{"compound": "CsNa2H3", "space_group": "Immm", "system": "(100) slab, 8.2 Å film", "method": "HSEsol", "calculated direct band gap [eV]": 3.748}
{"compound": "Al6As5Sb", "space_group": "P-4m2", "system": "P_{As} (site 3 of 3), 1 in 20", "method": "DFT-LDA", "remark": "doubtful: it includes the strain energy of another functional's geometry", "energy of substitution [eV]": -0.20}
{"compound": "A15 V3Pd", "system": "Ca_{V}, 1 in 24", "method": "DFT (PBEsol)", "energy of substitution [eV]": 2.44}
{"compound": "GaN", "system": "(110) thin film, about 8 Å thick, with Sc for the outermost Ga", "method": "DFT (PBEsol)", "electron affinity [eV]": 2.50}
{"compound": "double perovskite Ca2CoTeO6", "system": "neutral V_{O} (site 3 of 3), 40-atom cell, from the pure elements", "method": "DFT (PBEsol)", "defect formation enthalpy ΔHf [eV]": 3.06}
{"compound": "Co4NiCu2", "space_group": "R3m", "method": "WC", "net magnetic moment μ [μ_B/atom]": 1.01}
{"compound": "Sc3Se2S2", "space_group": "C2/m", "system": "(001) slab, 19.1 Å film", "method": "DFT (PBEsol)", "specific surface energy [J/m^2]": 0.48}
{"compound": "Mo6Ag", "space_group": "Fmmm", "system": "(100) slab, 7.8 Å film", "method": "DFT (PBEsol)", "WF [eV]": 4.13}
{"compound": "Ta2O5", "space_group": "Cmmm", "system": "Te_{Ta}, 12.5% Te", "method": "vdW-DF2", "remark": "doubtful", "net spin magnetic moment per cell [Bohr magnetons]": 0.335, "largest on-site spin moment [Bohr magnetons]": 0.072}
{"compound": "MgAc2O4", "space_group": "I4/mmm", "system": "(100) slab, 7.9 Å film", "method": "r2SCAN meta-GGA", "valence band maximum below the vacuum level [eV]": 4.19}
{"compound": "Sr4Ag", "space_group": "Fdd2", "system": "(010) slab, 7.5 Å film", "method": "HSE06 hybrid DFT", "density of states within about 0.2 eV of the Fermi energy [states/eV per atom]": 0.731}
{"compound": "Rb3IrO4", "space_group": "I4/mmm", "method": "DFT-LDA", "remark": "doubtful: it includes the strain energy of another functional's geometry", "E_form [eV per atom]": -1.59}
{"compound": "Ag3Cu2", "space_group": "P-3m1", "method": "BLYP", "density of states within about 0.4 eV of the Fermi energy [states/eV per atom]": 0.286}
{"compound": "ordered Sn0.5Ge0.5In2Te4", "space_group": "C2/m", "method": "r2SCAN+rVV10", "density of states within about 0.4 eV of the Fermi energy [states/eV per atom]": 0.247}
{"compound": "CdZn5S4Se2", "space_group": "Pm", "system": "P_{Se} (site 1 of 2), 1 in 4", "method": "r2SCAN meta-GGA", "calculated largest energy gap near the Fermi level [eV]": 1.859, "calculated occupied-unoccupied gap [eV]": 0.000}
{"compound": "Mg11MnB4N12", "space_group": "Amm2", "system": "far pair", "method": "MS-PBEl", "net spin magnetic moment per cell [Bohr magnetons]": 10, "largest on-site spin moment [Bohr magnetons]": 4.255}